When LaZn2GaGe in Imm2 is calculated with r²SCAN, the absorption of a small sphere in water (400 to 700 nm) is 12 μm²/μm³ and the absorption of a small sphere in water (700 to 1350 nm) is 4.4 μm²/μm³.
We ran r²SCAN on TiIr3Al2 in P4/mmm, no. 123 and found that its absorption of a small sphere in water (400 to 700 nm) is 12 μm²/μm³ and its absorption of a small sphere in water (700 to 1350 nm) is 6.7 μm²/μm³.
When La3Ga4Al7 in C2/m, no. 12 is calculated with r²SCAN, the absorption of a small sphere in water (400 to 700 nm) is 11 μm²/μm³ and the absorption of a small sphere in water (700 to 1350 nm) is 3.5 μm²/μm³.
We ran r²SCAN on tetragonal WSi2 in I4/mmm and found that its absorption of a small sphere in water (400 to 700 nm) is 3.2 μm²/μm³ and its absorption of a small sphere in water (700 to 1350 nm) is 1.2 μm²/μm³.
When Ca6Bi2ON in Fm-3m is calculated with r²SCAN, the absorption of a small sphere in water (400 to 700 nm) is 4.5 μm²/μm³ and the absorption of a small sphere in water (700 to 1350 nm) is 14 μm²/μm³.
When LuRh3B in Pm-3m, no. 221 is calculated with r²SCAN, the absorption of a small sphere in water (400 to 700 nm) is 10 μm²/μm³ and the absorption of a small sphere in water (700 to 1350 nm) is 3.6 μm²/μm³.
When TiAu4Al in C2/m, no. 12 is calculated with r²SCAN, the absorption of a small sphere in water (400 to 700 nm) is 10 μm²/μm³ and the absorption of a small sphere in water (700 to 1350 nm) is 3.4 μm²/μm³.
When YbNiSi2 in Cmcm is calculated with r²SCAN, the absorption of a small sphere in water (400 to 700 nm) is 19 μm²/μm³ and the absorption of a small sphere in water (700 to 1350 nm) is 8.2 μm²/μm³.
When MgMn2Ni9 in P4/mmm is calculated with r²SCAN, the absorption of a small sphere in water (400 to 700 nm) is 13 μm²/μm³ and the absorption of a small sphere in water (700 to 1350 nm) is 5.0 μm²/μm³.
When WCo7 in P-6m2 is calculated with r²SCAN, the absorption of a small sphere in water (400 to 700 nm) is 7.5 μm²/μm³ and the absorption of a small sphere in water (700 to 1350 nm) is 2.9 μm²/μm³.
We ran r²SCAN on SrRhPdSn2 in I-4m2 and found that its absorption of a small sphere in water (400 to 700 nm) is 25 μm²/μm³ and its absorption of a small sphere in water (700 to 1350 nm) is 9.2 μm²/μm³.
We ran r²SCAN on InTi4N2S in P-6m2, no. 187 and found that its absorption of a small sphere in water (400 to 700 nm) is 17 μm²/μm³ and its absorption of a small sphere in water (700 to 1350 nm) is 5.3 μm²/μm³.